First-principles data

γ′-AlPt3, (1 1 1) slab, 8.9-Å-thick slab; PBE; E_vac − E_F: 5.1 eV
AlBN2 [Cm], Zn substituting for B (site 3 of 3), 16.7% Zn; mBJ; maximum site-projected spin moment: 0.267 μB
La2Si3N4O3 [P-421m, no. 113], (1 0 0) slab, 11.7-Å-thick slab; PBE; E_vac − E_CBM: 1.9 eV
Al12WNbTa2 [Pmmm, no. 47], Ge(Al) defect (site 1 of 6), on 1 of 24 sublattice sites; PBE (remark: doubtful: it includes the strain energy of another functional's geometry); substitutional energy: 0.9 eV
ReRuB4 [P-6m2], neutral B vacancy (site 2 of 2), 24-atom cell, from the pure elements; r2SCAN; ΔE_f: 2.7 eV
3C-germanium carbide, neutral C(i) defect, in the carbon-rich limit, using a cell of 54 atoms; PET-OMat-S (machine-learned potential); ΔE_f: 5.2 eV
K2PtCl4 [P4/mmm], neutral Pt vacancy, 28-atom cell; PBEsol; net magnetic moment of the simulation cell (spin only): 2.001 μB; maximum site-projected spin moment: 0.365 μB
V3NbO8 [C2/m, no. 12], W(Nb) defect, on 1 of 4 sublattice sites; PBEsol; density of electronic states g(E) within roughly 0.4 eV on either side of the Fermi level: 0.519 states/eV per atom; spin polarization P close to the Fermi level: 76.75 %; net magnetic moment of the simulation cell (spin only): 16.82 μB; maximum site-projected spin moment: 1.073 μB
Nb2CN [P3m1, no. 156], (11-20) slab, 9.9-Å-thick slab; PBE; density of electronic states g(E) within roughly 0.2 eV on either side of the Fermi level: 0.575 states/eV per atom
NiPtCo [P3m1, no. 156], (11-20) slab, 6.6-Å-thick slab; PBE; E_vac − E_F: 4.7 eV
In2AlSc3N6 [C2/m, no. 12], (1 0 0) slab, 14.1-Å-thick slab; PBE (remark: doubtful: it includes the strain energy of another functional's geometry); surface energy σ: 1.8 J/m^2
Sn4As3 [R-3m, no. 166], (10-11) slab, 10.7-Å-thick slab; PBE; theoretical band-gap energy: 0.0 eV [expt.: bulk Sn4As3 (laitakarite type, R-3m): band gap = 0 eV (a metal, no gap)]